formula & symmetry & case & theory & result & experiment \\
\hline
Cs2BaCaCl6 & Fm-3m & - & r²SCAN0 & calculated direct gap E$_{g}$^dir 7.40 eV; volumetric mass density 2.97 g/cc; energy relative to competing phases 50 meV atom⁻¹ & - \\
TlCaF3 & R3c & - & HSE06 & calculated direct gap E$_{g}$^dir 5.71 eV; volumetric mass density 5.57 g/cc; energy relative to competing phases 21 meV atom⁻¹ & - \\
C$_{3}$PN$_{3}$ & R3m, rhombohedral & - & r²SCAN+D4 & calculated direct gap E$_{g}$^dir 4.53 eV & - \\
YSF & P63/mmc & - & HSE06 & calculated direct gap E$_{g}$^dir 4.39 eV; volumetric mass density 3.92 g/cc; energy relative to competing phases 24 meV atom⁻¹ & density 3.93 g/cm³ (hexagonal β, 293 K, directly measured, not X-ray, direct density measurement) \\
Cs$_{2}$LuInCl$_{6}$ & Fm$\bar{3}$m, cubic & - & HSE06 & calculated direct gap E$_{g}$^dir 4.23 eV & - \\
RbFeBrCl$_{2}$ & Ibam, orthorhombic & - & r2SCAN & calculated direct gap E$_{g}$^dir 1.07 eV & - \\
CuCoF6 & R-3 & - & HSE06 & calculated direct gap E$_{g}$^dir 3.02 eV; volumetric mass density 4.51 g/cc & - \\
Hf$_{2}$ZrS$_{6}$ & P$\bar{3}$1m, trigonal & - & HSE06 & calculated direct gap E$_{g}$^dir 2.44 eV & - \\
BaCu$_{2}$TiSe$_{4}$ & Ama2, orthorhombic & - & HSEsol & calculated direct gap E$_{g}$^dir 2.06 eV; volumetric mass density 5.27 g/cc & - \\
Ca$_{2}$MnCrO$_{6}$ & P2$_{1}$/c, monoclinic & - & r2SCAN & calculated direct gap E$_{g}$^dir 0.34 eV & - \\
MnCr$_{2}$TeS$_{3}$ & Cm, monoclinic & - & r2SCAN & calculated direct gap E$_{g}$^dir 0.78 eV & - \\
ScMnH$_{8}$ & I$\bar{4}$, tetragonal & NM calculation & r2SCAN & calculated direct gap E$_{g}$^dir 2.21 eV & - \\